Computed values

[DD-RSH-CAM] ordered inverse spinel Zn2SnO4 (P4_122), substitutional hafnium on the zinc site (HfZn), Wyckoff 4a site, 6-fold coordinated by O, mean neighbour distance 2.13 Å: r_min(Hf–O), charge state q = +2 = 2.02 Å, off-centre displacement of the Hf atom at charge +2 = 0.04 Å